Calculated properties

Compound  Symmetry  Case  Functional  Result  observed
Hf3C2Te2  R-3m  -  r²SCAN+D4  volume 18.7 Å³/atom  -
BeGa2O4  Pnma  (201) slab  r²SCAN+rVV10  surface energy 1.86 J/m2  -
clinopyroxene-type lithium metavanadate  -  -  PBEsol  density 3.03 g/cm³; energy above competing phases 6 meV/atom  density = 3.005 g/cm³ (single crystal, Archimedes)
Ti5B2C3  Cmmm  -  r2SCAN  density 4.71 g/cm³; energy above competing phases 39 meV/atom; cohesive energy 6.82 eV/atom; states at Fermi level 0.32 per eV per atom  -
ZnBeS2  Pmc2_1  -  r²SCAN+rVV10  bulk modulus 89 GPa  -
Ta2Ru4SnGe  I4_1/amd  -  r2SCAN  magnetic moment 0.00 μB/atom  -
Ba3SrSc2Nb2O11  P4/mmm  -  r2SCAN  volume 14.3 Å³/atom  -
K2(NO2)(NO3)  Pmn2_1  -  r2SCAN  magnetic moment 0.00 μB/atom  -